Compound  Symmetry  Theory  Remark  E_f [eV per atom]
ScPdIn2  Cmcm  MACE-MPA-0 (machine-learned potential)  -  -0.54
VMo3  #225  hybrid DFT (HSE06)  doubtful: it includes the strain energy of another functional's geometry  -0.11